Calculated properties

With DFT-r2SCAN, we obtain for BaCrOsO6 (barium chromium osmium oxide) [P312, trigonal] a shortest Os–O distance of 1.90 Å, a shortest Cr–O distance of 1.93 Å and a shortest Ba–O distance of 2.69 Å.
With r2SCAN+U+rVV10, we obtain for CsCo2PdBr8 [R-3] a calculated band gap of 0.29 eV.